{"compound": "V3Zn2N", "space_group": "P4132", "system": "(001) surface, 9.7 Å film", "method": "HSE", "work function [eV]": 3.97}